At the PBEsol level, monolayer MoSe2 with an adsorbed Sn_5 cluster (minimum-energy configuration found, non-reacted with the surface) (remark: the same calculation in r2SCAN+rVV10 missed its lab check) shows a binding energy per atom against isolated adatoms (positive if bound) of 1.70 eV, an energy to detach one atom as an isolated adatom of 2.35 eV and an energy to split into adsorbed clusters of 3 and 2 atoms of 2.68 eV.
At the r2SCAN+rVV10 level, a supported Mn_4 cluster on bare NiAl(110) (minimum-energy configuration found, non-reacted with the surface) (remark: this method missed its lab check) shows a binding energy per atom against isolated adatoms (positive if bound) of 0.08 eV, an energy to detach one atom as an isolated adatom of 0.14 eV, a binding energy per atom against free atoms (positive if bound) of 2.99 eV and an energy to split into adsorbed clusters of 2 and 2 atoms of 0.24 eV.